{"formula": "Si5GeN8", "sg": "Cc", "case": "-1.6% uniaxial strain along [100]", "xc": "r2SCAN meta-GGA", "maximum first-shell N–neighbour separation r_max [Å]": 1.840, "average strain perpendicular to the loading direction [%]": 0.388}
{"formula": "Ti2N2O", "sg": "Cmc2_1, No. 36", "case": "-1% biaxial strain in the (100) plane", "xc": "r2SCAN meta-GGA", "maximum first-shell N–neighbour separation r_max [Å]": 1.917}
{"formula": "Nb7ZrN8", "sg": "C2/m, No. 12", "case": "+2% biaxial strain in the (010) plane", "xc": "DFT (PBE)", "maximum first-shell N–neighbour separation r_max [Å]": 2.416, "(010) out-of-plane strain [%]": -1.548}
{"formula": "La5N4Sb", "sg": "C2/m, No. 12", "case": "-0.5% biaxial strain in the (010) plane", "xc": "DFT (PBEsol)", "maximum first-shell N–neighbour separation r_max [Å]": 2.708, "(010) out-of-plane strain [%]": 0.402}